Calculated properties

Compound, Symmetry, Theory, Magnetic moment [μ_B/atom]
hexagonal Cs₂Pd₃Si₃, P6̄2m, GGA-PBEsol, 0.00
LaIn2I5, P21/m, r²SCAN+rVV10, 0.00
trigonal Ti₂Hg₂C, P3̄m1, GGA-PBEsol, 0.00
rhombohedral Ba₃B₂Se₆, R3̄c, r²SCAN+rVV10, 0.00
monoclinic CaB₂O₄ (calcium metaborate), C2, r²SCAN+rVV10, 0.00
hexagonal LaRh₆Ge₄, P6̄m2, r²SCAN, 0.00
tetragonal LuZrO₃Cl, P4/nmm, optB86b-vdW, 0.00
KMg2In4, P4/mmm, r²SCAN, 0.00
Bi2Po2Te, R-3m, optB86b-vdW, 0.00
hexagonal Sr₂AgPI₂, P6₃/mmc, r²SCAN+rVV10, 0.00
cubic LiMgIr₂, Fm3̄m, GGA-PBE, 0.00
Ni2FeAl, Fm-3m, r²SCAN, 0.94
ZrMnCoNi, F-43m, r²SCAN, 1.50
orthorhombic RbCdZrF₇, Cmcm, r²SCAN, 0.00
monoclinic K₃Ta₂AsS₁₁, Cc, r²SCAN+rVV10, 0.00
orthorhombic Ga₂SnO₄, Ama2, GGA-PBEsol, 0.00